DFT results

compound & space group & functional & shear modulus G [GPa] & E [GPa] \\
\hline
AlGe & #61 & DFT (r2SCAN) & 50 & 121 \\
IrSnTe & #198 & r²SCAN+rVV10 & 30 & 83 \\